Compound; Symmetry; Case; Functional; Remark; Result
orthorhombic Al2GaBAs4; Pmm2; -; DFT (PBEsol); -; V/N 20 Å³/atom
L12 Pt3Sn; -; -1% biaxial strain in the (001) plane; PET-OMat-S (machine-learned potential); -; "total energy per atom referenced to zero strain 2.390 meV/atom; ⟨σ∥⟩ (tension positive) -2.338 GPa"
hexagonal YPdSn; P-62m; -; SevenNet-l3i5 (machine-learned potential); -; "elastic stiffness c44 25.90 GPa; isotropic Poisson ratio (VRH) 0.394; longitudinal wave speed cL in a polycrystal 3.875 km s⁻¹; transverse wave speed cT in a polycrystalline solid 1.618 km s⁻¹; elastic-constant Debye temperature TD 194.1 K"
monoclinic GaPS2Se2; C2; -; N12; -; effective mass of electrons 0.89 m_0
triclinic AgSO4; P-1; -; DFT (r2SCAN); -; "lattice parameter a 4.711 Å; length of lattice vector b 4.761 Å; cell length c 8.219 Å; calculated density 4.113 g/cm³; mean distance to the closest neighbouring atom 1.592 Å"
hexagonal ScAl2B6; P6/mmm; -; hybrid DFT (HSE06); without LO-TO splitting; ω_max(Γ) 988 cm^-1
rhombohedral PdPbCl6; R-3m; -; DFT (PBEsol); doubtful: two programs disagree under PBEsol; "one-third of the trace of the high-frequency dielectric tensor 5.893; static refractive index n(0) averaged over directions 2.428"
hcp Ag; P6_3/mmc; -; DFT-LDA; -; frequency of the lowest Γ-point optical mode (negative values denote imaginary frequencies) 71.97 cm^-1